DFT results

formula & system & functional & remark & E_vac − E_CBM [eV] \\
\hline
Ga2SeS & neutral Se-on-Ga antisite defect (SeGa) (next to 1 Ga, 1 S and 2 Se) in a sheet, cell size N_atoms = 32 & HISS & doubtful & 4.8 \\